{"compound": "NV⁻ in diamond at (+2, +0.6, 0)% strain", "method": "VASP (PBE)", "D value [MHz]": 2761, "anisotropic hyperfine constant b of ¹³C at C1 [MHz]": 26.5}